{"formula": "Ga2ZnAuBa", "sg": "I-4m2, No. 119", "xc": "r²SCAN+SOC", "average volume per atom [Å³/atom]": 22.4}